DFT results

Task: estimate the DD-RSH-CAM result for a Ca dopant on a Ge site in cristobalite-like GeSe2 [I-42d, #122].
Answer: r_min(Ca–Se), charge state q = 0 2.75 Å, off-center displacement of Ca (charge state 0) 1.94 Å, r_min(Ca–Se), charge state q = -2 2.77 Å and off-center displacement of Ca (charge state -2) 0.03 Å